Calculated properties

Calculations on tetragonal Ta$_{4}$Os$_{2}$NiPdSn$_{4}$ (I$\bar{4}$, no. 82) with PBEsol yield a directional harmonic mean hole mass ⟨1/m$_{h}$*⟩⁻¹ of 0.443 mₑ.
Measurements on unstrained NpSn3 (Pm-3m) find an ordered moment of 0.28 μB (for Np). With PBEsol, we obtain for tetragonal intermetallic NpSn$_{3}$ (P4/mmm, no. 123) (+0.5% (100) biaxial strain) a density of states within about 0.4 eV of the Fermi energy of 1.780 states/eV per atom, a largest atomic spin magnetic moment of 3.671 Bohr magnetons, a strain energy of 0.383 meV/atom and an average in-plane normal stress (+ tensile, − compressive) of 0.539 GPa.
Calculations on orthorhombic hafnium(IV) silicate (HfSiO$_{4}$) (Cmmm, no. 65) (-2.4% (010) biaxial strain) with HSE06 yield a longest Hf bond length in the first coordination shell of 2.092 Å and a lattice strain perpendicular to the (010) planes of 0.407 %.
Calculations on triclinic Bi$_{2}$GaSbTe$_{6}$ (P1, no. 1) with r2SCAN+rVV10 (remark: doubtful) yield an electron band mass of 0.28 mₑ.
Calculations on cubic titanium disulphide (-0.8% [001] uniaxial strain) with WC yield a strain energy of 0.208 meV/atom and a longitudinal stress in uniaxial tension (+) or compression (−) of -0.460 GPa.
With rigid-ion Morse (force field), we obtain for BaSrZr2O6 (R3m) (remark: doubtful) a bulk modulus B of 181 GPa.
With r2SCAN, we obtain for TiCu3 (Pm-3m) a formation energy of 0.12 eV/atom.
Calculations on monoclinic C$_{4}$OS$_{5}$ (Pc, no. 7) (pressurized to 8 GPa) with HSE06+D3 yield a calculated minimum direct energy gap of 2.018 eV and a directional harmonic mean hole mass ⟨1/m$_{h}$*⟩⁻¹ of 1.120 mₑ.